| compound | space group | case | method | remark | result |
|---|---|---|---|---|---|
| Ta$_2$NbAl$_9$ | I4/mmm | point defect Pb$_\text{Al}$ (site 4 of 4), substituted fraction x = 1/36 | vdW-DF | - | electronic density of states near the Fermi level (within about 0.4 eV) 0.184 states/eV per atom |
| Nb$_3$B$_4$ | C2/m | point defect Cd$_\text{Nb}$ (7-fold site), substituted fraction x = 1/15 | r2SCAN meta-GGA | - | electronic density of states near the Fermi level (within about 0.4 eV) 0.247 states/eV per atom |
| Ba$_4$Ga | I4/m | point defect V$_\text{Ba}^{0}$, 25 atoms/cell | BLYP | - | electronic density of states near the Fermi level (within about 0.4 eV) 0.992 states/eV per atom |
| chromium diboride | P6$_3$/mmc | point defect V$_\text{B}^{0}$ (site 3 of 3), 48 atoms/cell | r2SCAN meta-GGA | doubtful: the cells may be in different spin or electronic states, so their differences needn't come from the stated change | electronic density of states near the Fermi level (within about 0.4 eV) 0.321 states/eV per atom; net magnetic moment of the simulation cell (spin only) 2.613 μ_B |
| Nb4Cr4CN3 | Amm2 | - | HSE06 hybrid DFT | - | electronic density of states near the Fermi level (within about 0.4 eV) 0.282 states/eV per atom |
| La$_3$BiO | R$\bar{3}$m | - | r2SCAN meta-GGA | - | electronic density of states near the Fermi level (within about 0.4 eV) 1.031 states/eV per atom |
| CaF2-type cobalt disilicide | - | point defect Sb$_\text{Co}$, substituted fraction x = 1/8 | HSE03 | - | electronic density of states near the Fermi level (within about 0.4 eV) 0.173 states/eV per atom |
| SrCuIn$_3$ | I4mm | point defect La$_\text{Sr}$, substituted fraction x = 1/5 | DFT (PBEsol) | - | electronic density of states near the Fermi level (within about 0.4 eV) 0.393 states/eV per atom |